Simulation summary

Within transition-state theory on optB88-vdW//r²SCAN+rVV10, the reaction AlEt3 → AlEt2* + Et* (AlEt3 = triethylaluminium) at a full inhibitor layer of aniline (bound by aniline → C6H6N* + ½ H2; 2.7 per nm²), less one molecule per cell, on clean W(110) (1.48 nm² surface unit cell, gas-phase pressure of 10 Pa) (remark: not checked against measurements; the product can fall back, so it assumes a further step that takes 1 s; with estimated vibrations) is found to have a log10 of the net turnover frequency in s⁻¹ at 150 °C, neglecting competing reactions of 2.2, a log10 of the net turnover frequency in s⁻¹ at 250 °C, neglecting competing reactions of 1.8 and a log10 of the net turnover frequency in s⁻¹ at 350 °C, neglecting competing reactions of -0.1. The reaction Cl* + MoF6 → F* + MoF5Cl on chlorinated monoclinic HfO2(-111), with 2.3 terminal Cl and 6.9 bridging Cl per nm² (1.31 nm² cell) was studied in HSE06-D3(BJ)//r²SCAN+rVV10 (remark: not checked against measurements; includes the strain of a crowded layer), where its ΔEr for forming the adsorbed products from the non-interacting reactants equals -0.35 eV, its ΔE, separated reactants → separated products equals 0.16 eV and its desorption energy of the gaseous by-product equals 0.51 eV. MoCl5 adsorbed on a full inhibitor layer of butanoic acid (bound by nPrCOOH → C4H7O2* + ½ H2; 5.6 per nm²) on bare TiN(100) (1.78 nm² cell) was studied in r²SCAN+rVV10 (remark: not checked against measurements; the adsorbed precursor is ionized, so this holds only at about one per cell), where its energy of molecular adsorption, with negative values meaning bound equals -1.82 eV. The reaction Ir(MeCp)(chd) → Ir(chd)* + MeCp* (Ir(MeCp)(chd) = (1,3-cyclohexadiene)(methylcyclopentadienyl)iridium) on bare Ru(0001) (1.01 nm² cell) was studied in r²SCAN+rVV10 (remark: crowded by its periodic images), where its Ir-C interatomic distance at the TS geometry (min. of 5 bonds broken in the reaction) equals 2.49 angstrom, its longest of the 5 scissile Ir–C bond lengths in the TS geometry equals 4.82 angstrom, its TS imaginary frequency (lower bound) equals 36 1/cm and its zero-point vibrational energy (ZPVE) correction to the transition-state energy vs separated reactants equals -0.15 eV. HfCl4 adsorbed on a full inhibitor layer of p-toluidine (bound by toluidine → C7H8N* + ½ H2; 4.0 per nm²) on clean Cu(111) (1.48 nm² surface unit cell, gas-phase pressure of 10 Pa) was studied in transition-state theory on rev-vdW-DF2//r²SCAN+rVV10 (remark: not checked against measurements; with estimated vibrations), where its log10 of the equilibrium fractional coverage of the molecular (non-dissociated) precursor state at 250 °C, ignoring its reactions equals -10.5. Bis(ethylbenzene)molybdenum adsorbed on SiO₂(101) (α-cristobalite, 4.9 single SiOH/nm²) (1.63 nm² surface unit cell, gas-phase pressure of 10 Pa) was studied in transition-state theory on rev-vdW-DF2//r²SCAN+rVV10 (remark: not checked against measurements), where its log10 of the equilibrium fractional coverage of the molecular (non-dissociated) precursor state at 250 °C, ignoring its reactions equals -6.7. The reaction O-H* + MoO2Cl2 → O-MoO2Cl* + HCl at a full inhibitor layer of butanethiol (bound by BuSH + OH* → C4H9S* + H2O; 3.0 per nm²) on hydroxylated monoclinic ZrO2(-111), with 4.5 bridging OH per nm² (1.33 nm² cell, gas at 10 Pa) was studied in transition-state theory on rev-vdW-DF2//r²SCAN+rVV10 (remark: not checked against measurements; from a constrained structure, not a true saddle; the products lie above the transition state; the separated products may be too high; with estimated vibrations), where its log10 of the net turnover frequency in s⁻¹ at 250 °C, neglecting competing reactions equals 2.2 and its log10 of the net turnover frequency in s⁻¹ at 550 °C, neglecting competing reactions equals 2.5. Bis(cyclopentadienyl)ruthenium adsorbed on amorphous Si3N4 with 4.3 F and 4.3 NH per nm² (1.16 nm² cell) was studied in ωB97M-V//r²SCAN+rVV10 (remark: not checked against measurements; one patch of a glass that a learned potential made; the slab has a lower form), where its energy of molecular adsorption, with negative values meaning bound equals -0.75 eV.